DFT results

Q: What does DFT (r2SCAN) give for a Zn atom (bonded to 4 O at 1.86 to 2.12 Å) in amorphous InGaZnO4 of low density (5.24 g/cm³) (defect-free, quenched sample 3) (remark: such values missed their lab check; a learned potential made the glass)?
A: The C_Q(⁶⁷Zn) is 25.7 MHz and the quadrupolar asymmetry parameter η_Q is 0.83.

Q: What does HSE06 on r2SCAN geometries give for an In atom (neighbours O at 2.08, 2.16, 2.20, 2.25, 2.26 and 2.30 Å; nearest metal In at 3.09 Å; 4.39 Å from the defect) at an O vacancy holding two H (charge +1; as H2; the missing O was bonded to 2 In, 1 Ga and 1 Zn; nearest metals Ga at 2.0 Å, Zn at 2.6 Å, In at 2.8 Å, In at 3.1 Å and In at 3.6 Å) in a-InGaZnO (In:Ga:Zn = 3:2:1) (remark: not checked against measurements; a learned potential made the glass; it may ionize in a larger cell; this method's Ga and In couplings were 30 to 70% too small in two measured radicals; the isotropic part lacks core polarization; this form is never the stable one in HSE06)?
A: The ¹¹⁵In hyperfine tensor average (A_xx + A_yy + A_zz)/3 is 51.1 MHz, the smallest-magnitude principal value of the ¹¹⁵In hyperfine tensor is 49.6 MHz, the ¹¹⁵In HFCC (intermediate-magnitude principal component) is 50.0 MHz and the ¹¹⁵In HFCC (largest-magnitude principal component) is 53.6 MHz.

Task: estimate the r2SCAN ΔSCF on r2SCAN+rVV10 geometries result for a surface Mo atom (bonded to 10 Mo, and to Xe of the adsorbate; level with the adsorbate-free surface's top heavy atom) beside reacted XeF2 (split into Xe (on Mo) and 2 × F (on Mo)) on clean Mo(110) (coverage 0.89 per nm²) (remark: its lab check passed, but had no case like this; other products may be lower).
Answer: E_B(Mo 3d5/2) (E_F = 0, calibrated to one experimental line) 227.62 eV, Mo 3d5/2 core-level shift with respect to the substrate line -0.28 eV, initial-state part of BE(Mo 3d5/2) − BE(substrate Mo 3d5/2) -0.12 eV and screening component of the substrate-referenced molybdenum 3d5/2 binding-energy shift -0.16 eV

Q: What does r2SCAN+rVV10 give for Zr(NEtMe)4 adsorbed on amorphous Al2O3 with 7.2 OH per nm² (coverage 0.45 per nm², intact) (remark: not checked against measurements; one small patch, and a learned potential made the glass; the surface is metastable, as it has a lower form; at best metastable, as a reacted form is lower in r2SCAN+rVV10; a bond of the surface opens)?
A: The adsorption energy, negative when adsorption is favourable is -1.91 eV.